| crystal | symmetry | system | expt. | functional | remark | result |
|---|---|---|---|---|---|---|
| pyrochlore calcium pyroniobate | - | - | Ca2Nb2O7 (phase not stated): band gap 4.3 eV (powder) | HSE06@PBE | - | theoretical widest gap near the Fermi level 3.716 eV; theoretical gap between filled and empty levels 3.716 eV |
| CuPt-ordered InGaSb2 | - | substitutional Sn on the In site, substituted fraction x = 1/7 | - | RPBE | doubtful | substitution energy 0.33 eV |
| orthorhombic SbVTe4 | #31 | - | - | PBEsol | - | theoretical band gap 0.00 eV |
| orthorhombic TiMoP2 | #44 | (010) surface, 4.9 Å slab | - | r2SCAN | - | surface energy 2.59 J/m² |
| orthorhombic MgScB4 | #47 | substitutional Li on the Mg site, substituted fraction x = 1/4 | - | PET-OMat-S (machine-learned potential) | - | substitution energy 0.43 eV |
| tetragonal Co2ZrSi2 | #139 | (100) surface, 5.6 Å slab | - | PBEsol | - | work function 4.57 eV |
| orthorhombic Ru2NiAl3 | #65 | (010) surface, 18.5 Å slab | - | PBEsol | - | work function 4.85 eV |
| monoclinic Ga5P2As3 | #8 | neutral P vacancy defect, 30-atom simulation cell, with respect to the elemental phases | - | PET-OMat-S+D3(BJ) (machine-learned potential) | - | formation energy 3.11 eV |
| rhombohedral Bi3SbI12 | #146 | - | - | AM05 | - | hole mass (harmonic mean over directions) 1.716 m_e |
| HfZrN2 | Pmmn | - | - | PBE | - | elastic Debye temperature 558.9 K |
| orthorhombic CsKBrI | #25 | neutral K vacancy defect, +1% biaxial strain in the (100) plane of the ordered structure, 32-atom supercell | - | PBEsol+D3(BJ) | doubtful: the moment doesn't fit the electron count, so bands are partly filled on this k-mesh | net spin moment of the cell 0.607 μB; largest spin moment on one atom 0.106 μB |
| rhombohedral CdZnSSe | #160 | substitutional Ag on the Zn site, substituted fraction x = 1/7 | - | PBE+D3 | doubtful: it includes the strain energy of another functional's geometry | substitution energy 1.54 eV |
| B2 TiRu | - | - | - | r2SCAN | - | density of states within about 0.4 eV of the Fermi level 0.239 states/eV per atom |
| tetragonal CoPtAl2 | #123 | substitutional Ag on the Pt site, substituted fraction x = 1/8 | - | r2SCAN | - | density of states within about 0.4 eV of the Fermi level 0.268 states/eV per atom; spin polarisation near the Fermi level 18.34 %; net spin moment of the cell 7.189 μB; largest spin moment on one atom 1.087 μB |
| cubic Fe3InC | #221 | - | - | PBEsol | - | density of states within about 0.4 eV of the Fermi level 1.018 states/eV per atom; spin polarisation near the Fermi level -39.01 %; largest spin moment on one atom 1.151 μB |
| orthorhombic indium monoiodide | #63 | (001) surface, 4.7 Å slab | - | PBEsol | - | surface energy 0.16 J/m² |